## KNaO (F-43m), at 15 GPa
DFT (PBEsol) results
volume: 14.2 Å^3/atom

## Na₂SeO (P-6m2, No. 187), P = 2.5 GPa
DFT (PBE) results
ΔV/V: -7.781 %

## lithium gallium sulfide (LiGaS₂) (P3m1, No. 156)
PET-MAD-S 1.6 (machine-learned potential) results
Voigt–Reuss–Hill shear modulus: 19.44 GPa
E_VRH: 50.62 GPa
C11: 84.10 GPa
C12: 38.45 GPa
C13: 20.02 GPa
C33: 65.48 GPa

## SnSi₅Ge₆ (Cm, No. 8), uniaxial strain ∥ [010]: +1%
DFT (PBEsol) results
first-shell Si bond distance (max.): 2.445 Å
average Poisson strain: -0.211 %

## ordered Ta₀.₅Nb₀.₅N (P3m1, No. 156)
DFT (PBE) results
density of states N(E) averaged over approximately E_F ± 0.2 eV: 0.248 states/eV per atom
avg. Fermi velocity v_F: 3.326 10⁵ m/s

## In₃B₃P₅As (P3m1, No. 156)
DFT (PBE) results
ΔE_f: 0.17 eV/atom

## LiCu₂ (P-3m1, No. 164)
DFT (PBE) results
density of states N(E) averaged over approximately E_F ± 0.2 eV: 0.302 states/eV per atom
avg. Fermi velocity v_F: 9.313 10⁵ m/s

## TiTaCo₂ (P4/mmm, No. 123)
EAM (force field) results
remark: without LO-TO splitting
maximum zone-center phonon frequency (no LO-TO splitting): 290 cm⁻¹

## ScB5P6 (Amm2), on the lattice of AlB5P6
r²SCAN+D3(BJ) results
density of states N(E) averaged over approximately E_F ± 0.4 eV: 0.139 states/eV per atom

## ordered K₀.₅Na₀.₅F (R-3m, No. 166)
PBE+D3(BJ) results
calculated energy gap: 5.92 eV

## Pt3CoGe2Si2 (Pm)
DFT (PBEsol) results
density of states N(E) averaged over approximately E_F ± 0.2 eV: 0.292 states/eV per atom

## ZrSi₂O₆ (C222, No. 21), +4.5% biaxial strain parallel to (010)
DFT (PBE) results
lattice parameter a: 5.447 Å
b-axis lattice constant: 9.423 Å
lattice parameter c: 6.312 Å
theoretical density: 2.495 g/cm3
average nearest-neighbor distance: 1.683 Å
shortest center-to-vertex distance in the O coordination polyhedron: 1.642 Å